Simulation summary

## Co5IrSc6 (space group Cmmm)
r2SCAN results
remark: doubtful
compression modulus: 111 GPa